DFT results

Formula, Space group, Case, Functional, Remark, Surface formation energy [J m⁻²]
orthorhombic RuIrO4, Cmmm, "(010)-oriented surface, thickness t = 12.6 Å", SevenNet-0 (machine-learned potential), -, 0.98
Ru, Fm-3m, "(001) surface, 16.9 Å film", GGA-PBE, doubtful: it includes the strain energy of another functional's geometry, 2.96
orthorhombic PtNiSi2, Pmc2_1, "(010)-oriented surface, thickness t = 11.7 Å", optB88-vdW, doubtful: it includes the strain energy of another functional's geometry, 2.19
rhombohedral Y2ScInN4, R-3m, "(11-20)-oriented surface, thickness t = 8.5 Å", GGA-PBE, -, 2.04